formula, space group, case, method, remark, result
amorphous HfO2 with 6.7 OH per 100 Å² of surface, -, "reaction HfCl4 → HfCl3* + Cl* at a full inhibitor layer of 2,2,6,6-tetramethyl-3,5-heptanedione (enol) (bound by Hthd + OH* → C11H19O2* + H2O; 1.7 per nm²), less one molecule per cell,, supercell area of 1.19 nm²", r2SCAN+rVV10, one patch of a glass that a learned potential made, Bader partial charge on the reacting O atom in the transition-state structure -1.38 e; Bader partial charge on the reacting Cl atom in the transition-state structure -0.70 e
Pt2Si(101) surface, "I4/mmm, no. 139", "outer planes as cut: Si/Pt/Pt/Si at depths of 0.0/0.8/2.5/3.3 Å, axes: 4.0 × 4.0 × 6.0 Å", RPBE//rev-vdW-DF2, not checked against measurements, E_surf (at mid-range chemical potentials) 1.54 J m⁻²
Pca2₁ Hf0.5Zr0.5O2 with 6.25% Sn on the cation sites, -, "(111) film, 0% biaxial strain, one Hf15Zr15Sn2O64 SQS", DFT (LDA), not checked against measurements, unit-cell dimension a 5.202 Å; unit-cell parameter b 4.994 Å; c-axis length 5.014 Å
CH3CH2OH adsorbed on the Rh(111) surface, -, -, rev-vdW-DF2, -, nearest surface Rh distance from adsorbate O 2.25 Å; longest C-H bond length in the adsorbate 1.11 Å; C-C bond length of the adsorbed species 1.51 Å; intra-adsorbate C–O bond length 1.46 Å; intra-adsorbate O–H bond length 0.98 Å
gaseous VCl⁻, -, "quartet, anion of: vanadium monochloride", ωB97X-D3(BJ), -, zero-point energy correction 0.019 eV; harmonic vibrational frequency 308 1/cm
La3Pt2, "R-3, no. 148", r²SCAN geometry, PBEsol + Boltzmann transport with a constant relaxation time, the same calculation in r2SCAN missed its lab check on Hall coefficients for a constant mean free path; the mean Hall coefficient's sign depends on the scattering that is assumed, "low-field ordinary Hall constant at 295 K for a field applied along the a direction (positive if hole-like) -1.16 ×10⁻¹⁰ m³/C; 295 K low-field ordinary Hall coefficient (B along c, electrons negative, holes positive) 6.20 ×10⁻¹⁰ m³/C; direction-averaged ordinary low-field Hall coefficient RH at 295 K (negative for electrons) 1.30 ×10⁻¹⁰ m³/C"
"Y-doped polar orthorhombic (Pca2_1) HfO2 with Y on 6.25% of cation sites, compensating vacancies on 1.56% and uncompensated vacancies on 1.56% of the O sites", -, "zero pressure, single Hf30Y2O62 SQS realization, uniform (no nucleation or domain walls) switching via Pbcm with through-plane O displacement past the cations", r2SCAN+rVV10, -, transition-state cell volume normalised by the number of cation sites 32.54 Å^3; theoretical band gap Eg (at the transition state) 1.27 eV
"Ge(110), with one H on each top Ge atom", -, "etch step (*Ge)(*GeH)2GeH + MeOH(g) → (*Ge)(*GeH)2Ge(OCH3) + H2(g) (MeOH replacing H), 1.36 nm² cell", rev-vdW-DF2//r2SCAN+rVV10, not checked against measurements, "binding energy of the reactant to the surface (negative if bound) -0.22 eV; net energy change from isolated reactants to isolated products -0.23 eV; reaction energy ΔEr (free reactants to adsorbed products, desorption excluded) -0.27 eV; desorption energy E_des of the volatile product 0.04 eV"
AlMeCl2 adsorbed on α-quartz SiO2(0001) with 9.7 geminal silanols per nm², -, "adsorbed as the whole molecule, 0.70 per square nanometre", r2SCAN+rVV10, -, sum of the net atomic Bader charges over the adsorbate 0.05 e; adsorbate-induced shift of the vacuum level 0.37 eV
decomposition of adsorbed CH3C(CH)O to adsorbed CH3CO and adsorbed CH on the Ir(111) surface, -, -, rev-vdW-DF2, this method missed its lab check, transition-state energy relative to the adsorbed reactant 0.61 eV
the gas-phase ion-pair formation e⁻ + TiCl3(StBu) → TiCl2(StBu)⁺ + Cl⁻ + e⁻, -, -, r2SCAN-D4//ωB97X-D3(BJ), not checked against measurements, 0 K thermochemical threshold energy 7.86 eV
isolated neutral Ga–Tl diatomic system, -, "zero of energy at infinitely separated atoms, lowest electronic state obtained", scalar-relativistic CCSD(T), not checked against measurements, pair interaction energy at an interatomic distance of 0.8 Å 540.1 eV; pair interaction energy at an interatomic distance of 0.9 Å 336.7 eV; pair interaction energy at an interatomic distance of 1 Å 212.9 eV